First-principles data

At the HSE06 (partly with r²SCAN force constants) + T-matrix and Boltzmann transport level, Mo on Si's site in 3C-SiC (space group F-43m) (neutral, 2 unpaired electrons, 1e20 defects/cm³) (remark: the same calculation in r2SCAN missed its lab check; leaves out scattering by the defect's spin or reorientation; from a small supercell, whose images affect the defect strongly) shows a mean inverse phonon lifetime at 2 THz from the defect mass difference alone of 0.47 ns⁻¹, a mean inverse phonon lifetime at 3 THz from the defect mass difference alone of 3.3 ns⁻¹, a mean inverse phonon lifetime at 4 THz from the defect mass difference alone of 19 ns⁻¹, a mean inverse phonon lifetime at 6 THz from the defect mass difference alone of 320 ns⁻¹, a mean inverse phonon lifetime at 8 THz from the defect mass difference alone of 96 ns⁻¹ and a mean inverse phonon lifetime at 12 THz from the defect mass difference alone of 56 ns⁻¹.